spin-polarised G0W0@HSE06 gives iron monoxide (FeO) [C2/c, No. 15] an energy of the lowest unoccupied d state relative to the CBM (G0W0 on HSE06) of 1.17 eV. spin-polarised G0W0@HSE06 predicts that O₆Si₂V [C2/c, No. 15] has an energy of the lowest unoccupied d state relative to the CBM (G0W0 on HSE06) of 0.00 eV. spin-polarised G0W0@HSE06 predicts that O₃PbV [P4mm, No. 99] has an energy of the lowest unoccupied d state relative to the CBM (G0W0 on HSE06) of 0.00 eV.